* tetragonal Sr2Ti2As2OF2 [I4/mmm]: HSE06 calculated least direct gap 0.69 eV
* monoclinic thallium yttrium protactinium selenide (Tl2Y2PaSe6) [C2/m]: HSE06 calculated least direct gap 2.20 eV
* orthorhombic rubidium gold silicide (Rb3AuSi4) [Pmmn]: HSE06 calculated least direct gap 1.56 eV, calculated band gap with spin-orbit coupling 1.22 eV, calculated least direct gap with spin-orbit coupling 1.48 eV
* monoclinic strontium bismuth rhodium oxide (Sr2BiRhO6) [C2/m]: HSE06 calculated least direct gap 1.17 eV, calculated band gap with spin-orbit coupling 1.02 eV, calculated least direct gap with spin-orbit coupling 1.20 eV
* orthorhombic C4H7ClN2Na2O4S [Imma]: HSE06 calculated least direct gap 3.85 eV, calculated band gap with spin-orbit coupling 3.85 eV
* monoclinic K2TcI2Br4 [C2/m]: r2SCAN+rVV10 calculated least direct gap 1.72 eV, calculated band gap with spin-orbit coupling 1.50 eV
* NaIn2VF6 [R-3m]: HSE06 calculated least direct gap 3.40 eV
* AgNb3O8 [P21/c]: HSE06 calculated least direct gap 3.31 eV, calculated band gap with spin-orbit coupling 3.20 eV
* tetragonal ErW(CN)8·4H2O [P4/nmm]: r2SCAN+rVV10 (remark: 4f levels left out) calculated least direct gap 1.17 eV
* tetragonal AgAlGeS4 [I-4]: GW (G0W0@r2SCAN) calculated least direct gap 3.97 eV, quasiparticle weight at valence top 0.77, quasiparticle weight at conduction bottom 0.80, calculated band gap with spin-orbit coupling 3.67 eV, calculated least direct gap with spin-orbit coupling 3.96 eV
* triclinic TeSe2 [P1]: HSE06 calculated least direct gap 1.74 eV, calculated band gap with spin-orbit coupling 1.46 eV, calculated least direct gap with spin-orbit coupling 1.62 eV
* Hf2ON2 [P1]: HSE06 calculated least direct gap 3.20 eV, calculated band gap with spin-orbit coupling 3.15 eV, calculated least direct gap with spin-orbit coupling 3.20 eV
* monoclinic Zn3O(SO4)2 [P21/m]: GW (G0W0@r2SCAN) calculated least direct gap 6.84 eV, quasiparticle weight at valence top 0.80, quasiparticle weight at conduction bottom 0.86, calculated band gap with spin-orbit coupling 6.84 eV, calculated least direct gap with spin-orbit coupling 6.84 eV
* trigonal rubidium actinium uranium oxide (Rb3AcU2O9) [P-3m1]: HSE06 calculated least direct gap 3.72 eV, calculated band gap with spin-orbit coupling 2.99 eV, calculated least direct gap with spin-orbit coupling 3.00 eV
* monoclinic calcium manganese indium oxide (Ca2MnInO5) [P21]: HSE06 calculated least direct gap 3.17 eV
* monoclinic yttrium tin fluoride (Y2SnF8) [C2/m]: HSE06 calculated least direct gap 5.40 eV, calculated band gap with spin-orbit coupling 5.10 eV, calculated least direct gap with spin-orbit coupling 5.34 eV
* monoclinic sodium calcium ruthenium oxide (Na3Ca2RuO6) [C2/m]: r2SCAN calculated least direct gap 1.73 eV
* monoclinic Cs6AuH3Br2 [C2/m]: HSE06 calculated least direct gap 3.25 eV, calculated band gap with spin-orbit coupling 3.20 eV, calculated least direct gap with spin-orbit coupling 3.20 eV
* trigonal Nb3SeI4Br3 [P3m1]: HSE06 calculated least direct gap 1.49 eV, calculated band gap with spin-orbit coupling 1.38 eV, calculated least direct gap with spin-orbit coupling 1.38 eV
* monoclinic cesium lithium cerium selenide (CsLiCeSe3) [P21/m]: r2SCAN+rVV10 calculated least direct gap 1.05 eV
* Cs6CaF8 [R-3]: HSE06 calculated least direct gap 7.33 eV, calculated band gap with spin-orbit coupling 7.33 eV
* triclinic cesium mercury plutonium chloride (CsHg2PuCl8) [P-1]: HSE06 calculated least direct gap 2.84 eV
* monoclinic barium yttrium bromide (BaYBr5) [C2/c]: r2SCAN+rVV10 calculated least direct gap 3.88 eV
* monoclinic cesium copper fluoride (Cs3CuF6) [C2/m]: HSE06 calculated least direct gap 4.23 eV